Relaxed structures from a DFT study of Si2Cl6 adsorbed on Si-terminated NbSi2(10-12) precovered with 7.8 Cl per nm²

They can include metastable forms and reference structures, such as a clean host or a free molecule. Learned potentials proposed many of the starting structures, and made any amorphous part.

A slab (Cl12Nb27Si60), relaxed in rev-vdW-DF2 with the first 45 atoms held:
99
Lattice="14.3393 0 0 -4.658 10.7008 0 0 0 22.5" pbc="T T F"
Si 10.837 1.617 6
Si 6.56 2.243 6.037
Si -0.275 5.184 6
Si 9.787 5.81 6.037
Si 2.952 8.751 6
Si -1.325 9.377 6.037
Si 13.782 0.504 6.487
Si 2.67 4.071 6.487
Si 5.897 7.638 6.487
Nb 8.364 0.541 6.881
Si 4.105 1.081 6.863
Nb 11.592 4.108 6.881
Si 7.332 4.648 6.863
Nb 0.479 7.674 6.881
Si 10.559 8.215 6.863
Nb 0.284 2.986 7.313
Nb 3.511 6.553 7.313
Nb 6.738 10.12 7.313
Nb 1.702 0.082 7.744
Nb 4.929 3.648 7.744
Nb 8.156 7.215 7.744
Si 9.119 3.031 7.763
Si -1.993 6.598 7.763
Si 1.234 10.165 7.763
Si 12.238 1.901 8.138
Si 1.126 5.468 8.138
Si 4.353 9.035 8.138
Si 6.803 2.023 8.588
Si 2.526 2.649 8.626
Si 10.03 5.59 8.588
Si 5.753 6.216 8.626
Si -1.082 9.157 8.588
Si 8.981 9.783 8.626
Si 9.748 0.911 9.076
Si -1.364 4.478 9.076
Si 1.863 8.045 9.076
Nb 4.331 0.947 9.47
Si 0.071 1.487 9.451
Nb 7.558 4.514 9.47
Si 3.298 5.054 9.451
Nb 10.785 8.081 9.47
Si 6.525 8.621 9.451
Nb 10.589 3.393 9.901
Nb -0.523 6.96 9.901
Nb 2.704 10.526 9.901
Nb 12.009 0.495 10.28
Si 5.089 3.435 10.324
Nb 0.896 4.066 10.329
Si 8.331 6.997 10.339
Nb 4.121 7.628 10.277
Si -2.813 10.584 10.345
Si 8.209 2.31 10.7
Si 11.4 5.856 10.69
Si 0.336 9.417 10.695
Si 1.743 6.665 11.137
Si 4.969 10.202 11.125
Si 2.684 2.42 11.237
Si 12.852 3.079 11.198
Si 5.958 5.971 11.21
Si 9.167 9.569 11.286
Si 5.737 1.332 11.726
Si -2.14 8.468 11.738
Si 8.916 4.906 11.839
Nb 0.255 1.382 12.018
Nb 3.553 4.988 11.972
Nb 6.716 8.478 11.983
Si -0.811 5.467 12.066
Si 2.58 8.989 12.11
Si 10.387 1.845 12.197
Nb 3.384 0.208 12.399
Nb 6.58 3.764 12.425
Nb 9.833 7.344 12.441
Nb 7.996 0.799 12.79
Nb 11.217 4.405 12.846
Nb 0.149 7.926 12.84
Si 12.205 0.072 12.873
Si 4.389 7.487 12.868
Si 1.242 4.641 12.952
Si 4.218 2.757 13.088
Si 7.417 6.377 13.273
Si -3.636 9.89 13.276
Si 1.053 10.239 13.467
Si -2.28 6.757 13.618
Si 12.411 2.214 13.732
Si 8.865 3.092 13.686
Si 5.155 9.841 13.74
Si 2.298 6.707 13.885
Cl 0.708 2.892 14.213
Cl 6.255 5.097 14.68
Cl 3.537 1.505 14.753
Cl 8.907 6.95 14.87
Cl 6.793 0.386 15.137
Cl -1.055 7.747 15.125
Cl 11.72 4.994 15.266
Cl -3.894 9.932 15.368
Cl 12.333 1.772 15.777
Cl 8.925 3.232 15.775
Cl 5.452 9.393 15.771
Cl 2.664 6.28 15.909

A slab (Cl12Nb27Si60), relaxed in rev-vdW-DF2 with the first 45 atoms held:
99
Lattice="14.3393 0 0 -4.658 10.7008 0 0 0 22.5" pbc="T T F"
Si 10.837 1.617 6
Si 6.56 2.243 6.037
Si -0.275 5.184 6
Si 9.787 5.81 6.037
Si 2.952 8.751 6
Si -1.325 9.377 6.037
Si 13.782 0.504 6.487
Si 2.67 4.071 6.487
Si 5.897 7.638 6.487
Nb 8.364 0.541 6.881
Si 4.105 1.081 6.863
Nb 11.592 4.108 6.881
Si 7.332 4.648 6.863
Nb 0.479 7.674 6.881
Si 10.559 8.215 6.863
Nb 0.284 2.986 7.313
Nb 3.511 6.553 7.313
Nb 6.738 10.12 7.313
Nb 1.702 0.082 7.744
Nb 4.929 3.648 7.744
Nb 8.156 7.215 7.744
Si 9.119 3.031 7.763
Si -1.993 6.598 7.763
Si 1.234 10.165 7.763
Si 12.238 1.901 8.138
Si 1.126 5.468 8.138
Si 4.353 9.035 8.138
Si 6.803 2.023 8.588
Si 2.526 2.649 8.626
Si 10.03 5.59 8.588
Si 5.753 6.216 8.626
Si -1.082 9.157 8.588
Si 8.981 9.783 8.626
Si 9.748 0.911 9.076
Si -1.364 4.478 9.076
Si 1.863 8.045 9.076
Nb 4.331 0.947 9.47
Si 0.071 1.487 9.451
Nb 7.558 4.514 9.47
Si 3.298 5.054 9.451
Nb 10.785 8.081 9.47
Si 6.525 8.621 9.451
Nb 10.589 3.393 9.901
Nb -0.523 6.96 9.901
Nb 2.704 10.526 9.901
Nb 12.001 0.498 10.269
Si 5.084 3.433 10.32
Nb 0.902 4.069 10.334
Si 8.332 6.989 10.328
Nb 4.125 7.626 10.282
Si -2.807 10.601 10.34
Si 8.207 2.299 10.691
Si 11.402 5.862 10.694
Si 0.341 9.419 10.701
Si 1.747 6.664 11.134
Si 4.96 10.204 11.122
Si 12.853 3.085 11.2
Si 5.96 5.978 11.199
Si 9.166 9.562 11.23
Si 2.688 2.439 11.323
Si 5.712 1.327 11.751
Si 8.964 4.889 11.824
Si -2.173 8.503 11.76
Nb 0.235 1.362 12.03
Nb 3.582 4.99 11.952
Nb 6.713 8.504 11.982
Si -0.779 5.423 12.056
Si 2.566 8.995 12.128
Si 10.387 1.838 12.202
Nb 3.366 0.186 12.434
Nb 6.61 3.773 12.381
Nb 9.806 7.368 12.432
Si 12.18 0.102 12.843
Nb 7.976 0.796 12.783
Nb 0.154 7.909 12.828
Nb 11.226 4.418 12.913
Si 4.403 7.482 12.868
Si 1.29 4.668 12.978
Si 7.433 6.332 13.115
Si 4.264 2.794 13.247
Si -3.673 9.959 13.26
Si -2.226 6.753 13.49
Si 1.006 10.246 13.5
Si 8.881 3.055 13.702
Si 5.14 9.851 13.729
Si 12.443 2.215 13.76
Si 2.319 6.733 13.895
Cl 0.792 2.862 14.193
Cl 6.58 5.15 14.708
Cl 9.673 8.641 14.744
Cl -2.129 10.687 14.872
Cl 6.763 0.401 15.132
Cl -1.055 7.532 15.117
Cl 4.109 2.83 15.342
Cl 11.474 4.805 15.335
Cl 12.481 1.678 15.786
Cl 8.887 2.973 15.796
Cl 5.457 9.418 15.76
Cl 2.672 6.396 15.931

A slab (Cl12Nb27Si60), relaxed in rev-vdW-DF2 with the first 45 atoms held:
99
Lattice="14.3393 0 0 -4.658 10.7008 0 0 0 22.5" pbc="T T F"
Si 10.837 1.617 6
Si 6.56 2.243 6.037
Si -0.275 5.184 6
Si 9.787 5.81 6.037
Si 2.952 8.751 6
Si -1.325 9.377 6.037
Si 13.782 0.504 6.487
Si 2.67 4.071 6.487
Si 5.897 7.638 6.487
Nb 8.364 0.541 6.881
Si 4.105 1.081 6.863
Nb 11.592 4.108 6.881
Si 7.332 4.648 6.863
Nb 0.479 7.674 6.881
Si 10.559 8.215 6.863
Nb 0.284 2.986 7.313
Nb 3.511 6.553 7.313
Nb 6.738 10.12 7.313
Nb 1.702 0.082 7.744
Nb 4.929 3.648 7.744
Nb 8.156 7.215 7.744
Si 9.119 3.031 7.763
Si -1.993 6.598 7.763
Si 1.234 10.165 7.763
Si 12.238 1.901 8.138
Si 1.126 5.468 8.138
Si 4.353 9.035 8.138
Si 6.803 2.023 8.588
Si 2.526 2.649 8.626
Si 10.03 5.59 8.588
Si 5.753 6.216 8.626
Si -1.082 9.157 8.588
Si 8.981 9.783 8.626
Si 9.748 0.911 9.076
Si -1.364 4.478 9.076
Si 1.863 8.045 9.076
Nb 4.331 0.947 9.47
Si 0.071 1.487 9.451
Nb 7.558 4.514 9.47
Si 3.298 5.054 9.451
Nb 10.785 8.081 9.47
Si 6.525 8.621 9.451
Nb 10.589 3.393 9.901
Nb -0.523 6.96 9.901
Nb 2.704 10.526 9.901
Nb 11.992 0.491 10.275
Si 5.081 3.435 10.316
Nb 0.902 4.069 10.335
Si 8.327 7.025 10.312
Nb 4.125 7.635 10.293
Si -2.811 10.599 10.335
Si 8.191 2.265 10.714
Si 11.417 5.865 10.688
Si 0.342 9.419 10.694
Si 1.754 6.657 11.127
Si 12.852 3.078 11.205
Si 5.957 5.99 11.201
Si 9.17 9.574 11.235
Si 4.946 10.206 11.167
Si 2.7 2.444 11.315
Si 8.984 4.979 11.683
Si -2.171 8.502 11.75
Si 5.751 1.333 11.782
Nb 0.239 1.361 12.034
Nb 3.591 4.986 11.953
Nb 6.718 8.509 11.985
Si 10.434 1.824 12.088
Si -0.774 5.401 12.058
Si 2.587 8.99 12.12
Nb 3.372 0.187 12.409
Nb 6.619 3.8 12.358
Nb 9.81 7.381 12.419
Nb 0.157 7.891 12.81
Si 12.178 0.123 12.867
Nb 11.187 4.401 12.895
Si 4.4 7.414 12.879
Nb 8.022 0.804 13.021
Si 1.298 4.646 12.973
Si 7.46 6.328 13.107
Si 4.288 2.803 13.248
Si -3.658 9.962 13.262
Si 8.923 3.201 13.445
Si -2.208 6.729 13.453
Si 0.94 10.198 13.456
Si 12.441 2.243 13.811
Si 5.093 9.669 13.761
Si 2.297 6.691 13.891
Cl 0.814 2.847 14.191
Cl 9.7 8.624 14.738
Cl 6.786 5.084 14.759
Cl -2.095 10.665 14.867
Cl -1.062 7.435 15.121
Cl 6.548 0.228 15.2
Cl 9.039 2.004 15.252
Cl 4.132 2.828 15.343
Cl 10.863 4.771 15.342
Cl 12.557 1.72 15.843
Cl 5.52 9.319 15.79
Cl 2.649 6.385 15.932

A slab (Cl12Nb27Si60), relaxed in rev-vdW-DF2 with the first 45 atoms held:
99
Lattice="14.3393 0 0 -4.658 10.7008 0 0 0 22.5" pbc="T T F"
Si 10.837 1.617 6
Si 6.56 2.243 6.037
Si -0.275 5.184 6
Si 9.787 5.81 6.037
Si 2.952 8.751 6
Si -1.325 9.377 6.037
Si 13.782 0.504 6.487
Si 2.67 4.071 6.487
Si 5.897 7.638 6.487
Nb 8.364 0.541 6.881
Si 4.105 1.081 6.863
Nb 11.592 4.108 6.881
Si 7.332 4.648 6.863
Nb 0.479 7.674 6.881
Si 10.559 8.215 6.863
Nb 0.284 2.986 7.313
Nb 3.511 6.553 7.313
Nb 6.738 10.12 7.313
Nb 1.702 0.082 7.744
Nb 4.929 3.648 7.744
Nb 8.156 7.215 7.744
Si 9.119 3.031 7.763
Si -1.993 6.598 7.763
Si 1.234 10.165 7.763
Si 12.238 1.901 8.138
Si 1.126 5.468 8.138
Si 4.353 9.035 8.138
Si 6.803 2.023 8.588
Si 2.526 2.649 8.626
Si 10.03 5.59 8.588
Si 5.753 6.216 8.626
Si -1.082 9.157 8.588
Si 8.981 9.783 8.626
Si 9.748 0.911 9.076
Si -1.364 4.478 9.076
Si 1.863 8.045 9.076
Nb 4.331 0.947 9.47
Si 0.071 1.487 9.451
Nb 7.558 4.514 9.47
Si 3.298 5.054 9.451
Nb 10.785 8.081 9.47
Si 6.525 8.621 9.451
Nb 10.589 3.393 9.901
Nb -0.523 6.96 9.901
Nb 2.704 10.526 9.901
Nb 12 0.497 10.272
Si 5.082 3.422 10.314
Nb 0.904 4.075 10.34
Si 8.333 7.016 10.315
Nb 4.125 7.633 10.287
Si -2.797 10.605 10.343
Si 8.209 2.27 10.677
Si 11.413 5.866 10.697
Si 0.354 9.428 10.71
Si 1.75 6.676 11.136
Si 4.959 10.202 11.123
Si 12.854 3.095 11.217
Si 5.954 5.991 11.202
Si 9.178 9.578 11.227
Si 2.696 2.429 11.323
Si 8.984 4.955 11.718
Si 5.729 1.32 11.841
Si -2.165 8.51 11.75
Nb 0.242 1.369 12.035
Nb 3.587 4.996 11.953
Nb 6.726 8.508 11.984
Si -0.779 5.413 12.067
Si 10.435 1.808 12.155
Si 2.567 9.034 12.18
Nb 6.636 3.789 12.331
Nb 3.4 0.17 12.429
Nb 9.812 7.388 12.418
Nb 8.038 0.842 12.821
Nb 0.156 7.922 12.819
Si 12.206 0.102 12.857
Si 4.399 7.462 12.872
Nb 11.189 4.43 12.956
Si 1.299 4.66 12.979
Si 7.461 6.322 13.101
Si 4.291 2.813 13.232
Si -3.651 9.975 13.268
Si 8.945 3.122 13.506
Si -2.208 6.767 13.466
Si 5.112 9.773 13.721
Si 1.072 10.248 13.68
Si 12.456 2.237 13.772
Si 2.307 6.724 13.893
Cl 0.817 2.858 14.203
Cl 6.789 5.061 14.731
Cl 9.686 8.636 14.734
Cl -2.112 10.665 14.858
Cl -1.064 7.478 15.132
Cl 8.486 1.983 15.302
Cl 4.194 2.798 15.324
Cl 11.02 4.706 15.393
Cl 12.5 1.687 15.797
Cl 5.45 9.404 15.757
Cl 1.26 10.335 15.766
Cl 2.655 6.367 15.924

A slab (Cl18Nb27Si62), relaxed in rev-vdW-DF2 with the first 45 atoms held:
107
Lattice="14.3393 0 0 -4.658 10.7008 0 0 0 30" pbc="T T F"
Si 10.837 1.617 6
Si 6.56 2.243 6.037
Si -0.275 5.184 6
Si 9.787 5.81 6.037
Si 2.952 8.751 6
Si -1.325 9.377 6.037
Si 13.782 0.504 6.487
Si 2.67 4.071 6.487
Si 5.897 7.638 6.487
Nb 8.364 0.541 6.881
Si 4.105 1.081 6.863
Nb 11.592 4.108 6.881
Si 7.332 4.648 6.863
Nb 0.479 7.674 6.881
Si 10.559 8.215 6.863
Nb 0.284 2.986 7.313
Nb 3.511 6.553 7.313
Nb 6.738 10.12 7.313
Nb 1.702 0.082 7.744
Nb 4.929 3.648 7.744
Nb 8.156 7.215 7.744
Si 9.119 3.031 7.763
Si -1.993 6.598 7.763
Si 1.234 10.165 7.763
Si 12.238 1.901 8.138
Si 1.126 5.468 8.138
Si 4.353 9.035 8.138
Si 6.803 2.023 8.588
Si 2.526 2.649 8.626
Si 10.03 5.59 8.588
Si 5.753 6.216 8.626
Si -1.082 9.157 8.588
Si 8.981 9.783 8.626
Si 9.748 0.911 9.076
Si -1.364 4.478 9.076
Si 1.863 8.045 9.076
Nb 4.331 0.947 9.47
Si 0.071 1.487 9.451
Nb 7.558 4.514 9.47
Si 3.298 5.054 9.451
Nb 10.785 8.081 9.47
Si 6.525 8.621 9.451
Nb 10.589 3.393 9.901
Nb -0.523 6.96 9.901
Nb 2.704 10.526 9.901
Nb 12 0.493 10.275
Si 5.086 3.426 10.319
Nb 0.878 4.056 10.293
Si 8.305 6.999 10.318
Nb 4.127 7.615 10.34
Si -2.774 10.572 10.348
Si 8.223 2.288 10.709
Si 11.388 5.87 10.691
Si 0.295 9.431 10.708
Si 2.721 2.416 11.113
Si 4.965 10.214 11.142
Si 12.883 3.089 11.164
Si 1.735 6.652 11.21
Si 9.193 9.569 11.21
Si 5.913 5.974 11.286
Si 5.74 1.298 11.705
Si 8.92 4.89 11.75
Si -2.212 8.486 11.808
Nb 0.294 1.375 12.038
Nb 3.493 4.88 12.03
Nb 6.797 8.542 11.952
Si -0.843 5.434 12.084
Si 2.47 8.978 12.075
Si 10.455 1.853 12.153
Nb 6.555 3.722 12.426
Nb 9.777 7.35 12.403
Nb 3.35 0.243 12.513
Si 12.277 0.294 12.846
Nb 8.033 0.758 12.836
Nb 11.165 4.357 12.795
Nb 0.061 7.951 12.848
Si 4.516 8.101 12.976
Si 1.197 5.291 13.15
Si 4.242 2.653 13.203
Si 7.435 6.299 13.237
Si -3.714 9.922 13.285
Si 8.854 3.109 13.509
Si 1.008 10.261 13.515
Si 1.803 2.883 13.633
Si -2.299 6.644 13.631
Si 12.891 2.595 13.735
Si 5.521 10.216 13.851
Cl 4.092 6.294 14.171
Cl 9.451 8.664 14.671
Cl 5.56 3.301 14.877
Cl 1.031 6.706 14.889
Cl -2.093 10.227 14.905
Cl 9.963 4.016 15.126
Cl 6.903 0.26 15.156
Cl 7.266 6.262 15.336
Cl 1.944 3.056 15.734
Cl -2.131 6.895 15.71
Cl 12.965 2.127 15.787
Cl 5.874 9.867 15.888
Cl 2.907 8.31 17.491
Cl 4.337 5.294 17.698
Cl 1.097 5.666 18.468
Si 2.946 6.543 18.534
Si 3.556 7 20.744
Cl 5.401 7.887 20.743
Cl 2.183 8.265 21.582
Cl 3.628 5.255 21.812

A slab (Cl18Nb27Si62), relaxed in rev-vdW-DF2 with the first 45 atoms held:
107
Lattice="14.3393 0 0 -4.658 10.7008 0 0 0 30" pbc="T T F"
Si 10.837 1.617 6
Si 6.56 2.243 6.037
Si -0.275 5.184 6
Si 9.787 5.81 6.037
Si 2.952 8.751 6
Si -1.325 9.377 6.037
Si 13.782 0.504 6.487
Si 2.67 4.071 6.487
Si 5.897 7.638 6.487
Nb 8.364 0.541 6.881
Si 4.105 1.081 6.863
Nb 11.592 4.108 6.881
Si 7.332 4.648 6.863
Nb 0.479 7.674 6.881
Si 10.559 8.215 6.863
Nb 0.284 2.986 7.313
Nb 3.511 6.553 7.313
Nb 6.738 10.12 7.313
Nb 1.702 0.082 7.744
Nb 4.929 3.648 7.744
Nb 8.156 7.215 7.744
Si 9.119 3.031 7.763
Si -1.993 6.598 7.763
Si 1.234 10.165 7.763
Si 12.238 1.901 8.138
Si 1.126 5.468 8.138
Si 4.353 9.035 8.138
Si 6.803 2.023 8.588
Si 2.526 2.649 8.626
Si 10.03 5.59 8.588
Si 5.753 6.216 8.626
Si -1.082 9.157 8.588
Si 8.981 9.783 8.626
Si 9.748 0.911 9.076
Si -1.364 4.478 9.076
Si 1.863 8.045 9.076
Nb 4.331 0.947 9.47
Si 0.071 1.487 9.451
Nb 7.558 4.514 9.47
Si 3.298 5.054 9.451
Nb 10.785 8.081 9.47
Si 6.525 8.621 9.451
Nb 10.589 3.393 9.901
Nb -0.523 6.96 9.901
Nb 2.704 10.526 9.901
Nb 11.999 0.494 10.278
Si 5.09 3.423 10.316
Nb 0.876 4.059 10.292
Si 8.299 6.997 10.311
Nb 4.125 7.618 10.341
Si -2.772 10.586 10.348
Si 8.223 2.288 10.71
Si 11.39 5.868 10.687
Si 0.283 9.421 10.729
Si 2.719 2.423 11.106
Si 4.962 10.214 11.143
Si 12.873 3.092 11.17
Si 1.736 6.664 11.206
Si 9.194 9.582 11.214
Si 5.925 5.979 11.274
Si 5.737 1.29 11.716
Si 8.927 4.894 11.755
Si -2.218 8.502 11.805
Nb 6.8 8.547 11.95
Nb 0.287 1.393 12.023
Nb 3.508 4.887 12.013
Si -0.815 5.425 12.064
Si 2.448 8.977 12.095
Si 10.452 1.851 12.151
Nb 6.557 3.726 12.422
Nb 9.764 7.362 12.388
Nb 3.33 0.259 12.533
Nb 8.023 0.756 12.836
Nb 11.174 4.35 12.82
Si 12.273 0.29 12.852
Nb 0.041 7.943 12.909
Si 4.518 8.082 12.968
Si 1.23 5.318 13.14
Si 4.246 2.669 13.191
Si 7.441 6.305 13.239
Si -3.712 9.971 13.291
Si 8.851 3.105 13.507
Si -2.333 6.656 13.484
Si 1.787 2.943 13.598
Si 0.976 10.263 13.557
Si 12.894 2.583 13.744
Si 5.509 10.198 13.849
Cl 4.188 6.25 14.145
Cl 9.541 8.667 14.691
Cl 5.554 3.3 14.876
Cl 1.245 6.63 14.882
Cl -2.221 10.643 14.973
Cl 9.968 3.974 15.143
Cl 6.901 0.291 15.167
Cl -1.574 7.622 15.204
Cl 7.318 6.262 15.344
Cl 1.944 3.195 15.696
Cl 13.004 2.094 15.792
Cl 5.86 9.845 15.887
Cl 2.812 8.382 17.541
Cl 4.357 5.418 17.687
Cl 1.117 5.661 18.507
Si 2.934 6.604 18.559
Si 3.551 7.05 20.768
Cl 5.361 8.007 20.765
Cl 2.14 8.248 21.642
Cl 3.701 5.292 21.806

A slab (Cl18Nb27Si62), relaxed in rev-vdW-DF2 with the first 45 atoms held:
107
Lattice="14.3393 0 0 -4.658 10.7008 0 0 0 30" pbc="T T F"
Si 10.837 1.617 6
Si 6.56 2.243 6.037
Si -0.275 5.184 6
Si 9.787 5.81 6.037
Si 2.952 8.751 6
Si -1.325 9.377 6.037
Si 13.782 0.504 6.487
Si 2.67 4.071 6.487
Si 5.897 7.638 6.487
Nb 8.364 0.541 6.881
Si 4.105 1.081 6.863
Nb 11.592 4.108 6.881
Si 7.332 4.648 6.863
Nb 0.479 7.674 6.881
Si 10.559 8.215 6.863
Nb 0.284 2.986 7.313
Nb 3.511 6.553 7.313
Nb 6.738 10.12 7.313
Nb 1.702 0.082 7.744
Nb 4.929 3.648 7.744
Nb 8.156 7.215 7.744
Si 9.119 3.031 7.763
Si -1.993 6.598 7.763
Si 1.234 10.165 7.763
Si 12.238 1.901 8.138
Si 1.126 5.468 8.138
Si 4.353 9.035 8.138
Si 6.803 2.023 8.588
Si 2.526 2.649 8.626
Si 10.03 5.59 8.588
Si 5.753 6.216 8.626
Si -1.082 9.157 8.588
Si 8.981 9.783 8.626
Si 9.748 0.911 9.076
Si -1.364 4.478 9.076
Si 1.863 8.045 9.076
Nb 4.331 0.947 9.47
Si 0.071 1.487 9.451
Nb 7.558 4.514 9.47
Si 3.298 5.054 9.451
Nb 10.785 8.081 9.47
Si 6.525 8.621 9.451
Nb 10.589 3.393 9.901
Nb -0.523 6.96 9.901
Nb 2.704 10.526 9.901
Nb 12.004 0.499 10.281
Si 5.085 3.441 10.319
Nb 0.878 4.059 10.299
Si 8.305 6.989 10.322
Nb 4.127 7.613 10.346
Si -2.76 10.58 10.34
Si 8.227 2.296 10.701
Si 11.395 5.872 10.693
Si 0.296 9.413 10.705
Si 2.728 2.425 11.121
Si 4.97 10.213 11.137
Si 12.882 3.103 11.169
Si 1.732 6.657 11.222
Si 9.164 9.553 11.185
Si 5.92 5.979 11.297
Si 5.759 1.335 11.672
Si -2.197 8.451 11.736
Si 8.912 4.892 11.753
Nb 0.299 1.408 12.043
Nb 3.489 4.878 12.041
Nb 6.795 8.539 11.954
Si -0.834 5.437 12.11
Si 2.485 8.948 12.081
Si 10.466 1.855 12.162
Nb 6.547 3.728 12.433
Nb 9.801 7.344 12.395
Nb 3.332 0.215 12.536
Nb 8.046 0.774 12.814
Nb 11.156 4.361 12.788
Si 12.293 0.282 12.857
Nb 0.003 8.041 12.899
Si 4.526 8.075 12.982
Si -3.742 9.869 13.097
Si 4.244 2.638 13.22
Si 1.21 5.364 13.194
Si 7.463 6.33 13.255
Si 1.076 10.321 13.427
Si 8.852 3.113 13.506
Si 1.833 2.9 13.642
Si 12.864 2.588 13.733
Si -2.259 6.625 13.681
Si 5.514 10.213 13.846
Cl 4.115 6.284 14.195
Cl 9.706 8.737 14.717
Cl -1.311 9.541 14.761
Cl 5.57 3.314 14.884
Cl 1.039 6.739 14.932
Cl 6.88 0.281 15.113
Cl 9.951 4.015 15.12
Cl 7.317 6.285 15.354
Cl 12.932 2.117 15.783
Cl 1.92 3.092 15.751
Cl -2.186 6.532 15.785
Cl 5.813 9.85 15.891
Cl 4.295 1.068 17.719
Cl 8.234 2.117 17.668
Cl 1.368 8.899 17.838
Si 0.91 10.625 18.847
Si 7.519 1.143 19.327
Cl 4.295 10.56 20.023
Cl 0.008 10.133 20.617
Cl 7.072 2.538 20.757

A slab (Cl12Nb27Si60), relaxed in rev-vdW-DF2 with the first 45 atoms held:
99
Lattice="14.3393 0 0 -4.658 10.7008 0 0 0 30" pbc="T T F"
Si 10.837 1.617 6
Si 6.56 2.243 6.037
Si -0.275 5.184 6
Si 9.787 5.81 6.037
Si 2.952 8.751 6
Si -1.325 9.377 6.037
Si 13.782 0.504 6.487
Si 2.67 4.071 6.487
Si 5.897 7.638 6.487
Nb 8.364 0.541 6.881
Si 4.105 1.081 6.863
Nb 11.592 4.108 6.881
Si 7.332 4.648 6.863
Nb 0.479 7.674 6.881
Si 10.559 8.215 6.863
Nb 0.284 2.986 7.313
Nb 3.511 6.553 7.313
Nb 6.738 10.12 7.313
Nb 1.702 0.082 7.744
Nb 4.929 3.648 7.744
Nb 8.156 7.215 7.744
Si 9.119 3.031 7.763
Si -1.993 6.598 7.763
Si 1.234 10.165 7.763
Si 12.238 1.901 8.138
Si 1.126 5.468 8.138
Si 4.353 9.035 8.138
Si 6.803 2.023 8.588
Si 2.526 2.649 8.626
Si 10.03 5.59 8.588
Si 5.753 6.216 8.626
Si -1.082 9.157 8.588
Si 8.981 9.783 8.626
Si 9.748 0.911 9.076
Si -1.364 4.478 9.076
Si 1.863 8.045 9.076
Nb 4.331 0.947 9.47
Si 0.071 1.487 9.451
Nb 7.558 4.514 9.47
Si 3.298 5.054 9.451
Nb 10.785 8.081 9.47
Si 6.525 8.621 9.451
Nb 10.589 3.393 9.901
Nb -0.523 6.96 9.901
Nb 2.704 10.526 9.901
Nb 12.004 0.499 10.28
Si 5.085 3.44 10.318
Nb 0.878 4.06 10.3
Si 8.305 6.989 10.321
Nb 4.127 7.613 10.345
Si -2.76 10.58 10.339
Si 8.227 2.294 10.703
Si 11.395 5.872 10.693
Si 0.296 9.414 10.706
Si 2.727 2.425 11.12
Si 4.97 10.214 11.137
Si 12.882 3.104 11.168
Si 1.731 6.657 11.223
Si 9.163 9.553 11.184
Si 5.92 5.979 11.296
Si 5.76 1.335 11.674
Si -2.197 8.451 11.735
Si 8.913 4.891 11.753
Nb 0.299 1.408 12.042
Nb 3.489 4.879 12.04
Nb 6.795 8.54 11.952
Si -0.832 5.436 12.111
Si 2.484 8.95 12.081
Si 10.466 1.855 12.162
Nb 6.548 3.728 12.431
Nb 9.801 7.344 12.394
Nb 3.333 0.215 12.534
Nb 8.047 0.772 12.819
Nb 11.156 4.36 12.789
Si 12.296 0.284 12.854
Nb 0.004 8.043 12.901
Si 4.526 8.075 12.981
Si -3.741 9.87 13.096
Si 4.242 2.639 13.214
Si 1.211 5.367 13.198
Si 7.463 6.33 13.252
Si 1.08 10.324 13.433
Si 8.852 3.113 13.506
Si 1.829 2.898 13.642
Si 12.868 2.59 13.732
Si -2.26 6.624 13.678
Si 5.52 10.212 13.842
Cl 4.117 6.284 14.192
Cl 9.705 8.737 14.715
Cl -1.314 9.547 14.761
Cl 5.563 3.314 14.879
Cl 1.041 6.747 14.935
Cl 6.875 0.27 15.141
Cl 9.946 4.004 15.125
Cl 7.317 6.289 15.349
Cl 1.932 3.073 15.747
Cl 12.944 2.122 15.781
Cl -2.188 6.529 15.781
Cl 5.838 9.851 15.882
